ZnO, substitutional Ir on the Zn site, most favourable atomic arrangement for each defect charge / DD-r2SCAN (remark: not checked against measurements) / transition level above valence band (+2/+1): 1.77 eV / pressure coefficient of the transition level's height above the valence band (+2/+1): -14 meV/GPa / pressure coefficient of the transition level's depth below the conduction band (+2/+1): 29 meV/GPa
cristobalite-like GeSe2 [I-42d], interstitial Ta / DD-RSH-CAM (remark: a lower state may be missing; spin-orbit coupling matters here, and is left out; less sure for a partly filled d or f shell; a charge may not be stable; an unsure finite-size correction; this method missed its lab check) / transition level above valence band (-4/-5): 2.76 eV / transition level below conduction band (-4/-5): 0.09 eV
ordered ZnSe<sub>0.25</sub>S<sub>0.75</sub> [No. 215], Al in an interstitial position, alloy with an ordered atomic arrangement / G₀W₀@r2SCAN + r2SCAN relaxation energies (remark: a lower state may be missing; the host's gap may be too narrow; the guest may have taken a host atom's site; not converged with the cell's size; not checked against measurements) / transition level above valence band (+1/-1): 3.16 eV
SnZn<sub>2</sub>O<sub>4</sub> [No. 91], substitutional Ru on the Sn site / r2SCAN with HSE06 band edges (remark: less sure for a partly filled d or f shell; a charge may not be stable; the host's gap may be too narrow) / transition level above valence band (0/-1): 3.23 eV / transition level below conduction band (0/-1): 0.04 eV
zinc-blende Si<sub>0.5</sub>Ge<sub>0.5</sub>, substitutional Zn on the Si site, ordered compound, not a random alloy, M<sub>tot</sub>(q = 0) = 2 μB, M<sub>tot</sub>(q = -1) = 1 μB / HSE06 (remark: the spin is unsure; depends on the cell's size) / transition level above valence band (0/-1): 0.16 eV / transition level below conduction band (0/-1): 0.93 eV
niobium interstitial in hydrogenated SiCN glass, 39 at.% hydrogen, most stable site in each amorphous cell, cell-averaged / r2SCAN+rVV10 on r2SCAN geometries (remark: not checked against measurements; the glass is a bond-switching model; inside a band) / transition level above valence band (+3/+2): -0.59 eV
cubic In<sub>2</sub>O<sub>3</sub>, N–vacancy defect pair (N<sub>O</sub>–V<sub>In</sub>), In site with 6 O ligands, mean bond length 2.19 Å, net spin moment 1 μB when the charge is +1 and 2 μB when it is 0, metastable geometry at charge +1 / DD-r2SCAN (remark: one charge is never the lowest (negative U)) / transition level above valence band (+1/0): 2.12 eV / transition level below conduction band (+1/0): 1.40 eV
MgO, substitutional Hg on the Mg site, spin state with total moment 2 μB for defect charge +2 and 1 μB for defect charge +1 / HISS (remark: this method missed its lab check) / transition level above valence band (+2/+1): 0.92 eV / transition level below conduction band (+2/+1): 6.89 eV
zinc-blende GaP [F-43m], Pt on Ga's site, in its lowest form at each charge / DD-r2SCAN (remark: the spin is unsure; not checked against measurements) / transition level above valence band (+1/0): 0.28 eV / pressure coefficient of the transition level's height above the valence band (+1/0): 2 meV/GPa / pressure coefficient of the transition level's depth below the conduction band (+1/0): -20 meV/GPa
monoclinic HfO<sub>2</sub>, Ba–vacancy defect pair (Ba<sub>Hf</sub>–V<sub>O</sub>), most favourable atomic arrangement for each defect charge / DD-r2SCAN (remark: not checked against measurements) / transition level above valence band (0/-1): 5.15 eV / pressure coefficient of the transition level's height above the valence band (0/-1): 18 meV/GPa / pressure coefficient of the transition level's depth below the conduction band (0/-1): -10 meV/GPa
substitutional OH on the Te site in a freestanding 2H-WTe<sub>2</sub> monolayer / dielectric-dependent range-separated hybrid r2SCAN (remark: the same atoms are lower as another defect; such values missed their lab check) / transition level above valence band (+1/0): 0.87 eV / transition level below conduction band (+1/0): 1.03 eV / transition level relative to the vacuum level (+1/0): -4.33 eV / transition level above valence band (0/-1): 1.69 eV / transition level below conduction band (0/-1): 0.21 eV / transition level relative to the vacuum level (0/-1): -3.51 eV
BN [No. 216], B-on-N antisite, spin state with total moment 1 μB for defect charge +1 and 2 μB for defect charge 0 / DD-r2SCAN (remark: the spin is unsure) / transition level above valence band (+1/0): 1.66 eV / transition level below conduction band (+1/0): 5.02 eV
amorphous HfSiO<sub>4</sub> with one added Ni atom, most stable site in each amorphous cell, cell-averaged / r2SCAN+rVV10 on r2SCAN geometries (remark: not checked against measurements; a learned potential made the glass) / transition level above valence band (+2/+1): 2.16 eV / transition level above valence band (+1/0): 3.22 eV / transition level above valence band (0/-1): 4.17 eV
GaN, Fe in an interstitial position, spin state with total moment 5 μB for defect charge +3 and 4 μB for defect charge +2 / HISS (remark: this method missed its lab check) / transition level above valence band (+3/+2): 0.18 eV / transition level below conduction band (+3/+2): 3.88 eV
extra Tl atom in fluorosilicate glass (SiOF) with 7% F, most stable site in each amorphous cell, cell-averaged / PBEsol on r2SCAN geometries (remark: not checked against measurements; the glass is a bond-switching model; a charge between them is left out, as it didn't stay on the guest; inside a band) / transition level above valence band (+3/+1): -1.77 eV
amorphous Y<sub>2</sub>O<sub>3</sub> with one added Mo atom, most stable site in each amorphous cell, cell-averaged / r²SCAN (remark: not checked against measurements; a learned potential made the glass) / transition level above valence band (+6/+5): 1.24 eV / transition level above valence band (+5/+4): 1.31 eV / transition level above valence band (+4/+3): 2.10 eV